First-principles data

| formula | space group | method | result |
|---|---|---|---|
| tetragonal LiLuO2 | I41/amd | HSEsol | calculated lowest direct bandgap 5.83 eV; ρ_calc 7.61 g/cc |
| tetragonal KLi2NbO4 | I-42m | HSE06 | calculated lowest direct bandgap 6.96 eV |